Compound, Case, Theory, C–F bond length [Å], Shortest C–C bond [Å], Maximum C-C bond length [Å], C–H bond length [Å]
"gaseous 1,2,4,5-C6H2F4⁺", "doublet, cation of: 1,2,4,5-tetrafluorobenzene", ωB97X-D3(BJ), 1.295, 1.379, 1.451, 1.084